DFT results

transition-state theory on HSE06-D3(BJ)//r2SCAN+rVV10 predicts that the reaction [C2H3O2]* + HfCp2Cl2 → Cl* + [C2H3O2]Hf(C5H5)2Cl (HfCp2Cl2 = dichlorobis(cyclopentadienyl)hafnium) at a full inhibitor layer of acetic acid (bound by AcOH + OH* → C2H3O2* + H2O; 3.4 per nm²), less one molecule per cell, on amorphous SiO2 with 4.1 OH per nm² (1.45 nm² cell, gas at 10 Pa) (remark: not checked against measurements; one patch of a glass that a learned potential made; the slab has a lower form; with estimated vibrations) has a decadic logarithm of the rate coefficient in s⁻¹ for reaction out of the adsorbed state at 250 °C of -12.3.